First-principles data

Within SCAN, rhombohedral InScY2N4 (R3m) (+1% isotropic strain within the (11-20) plane) is found to have a calculated E_gap of 1.19 eV.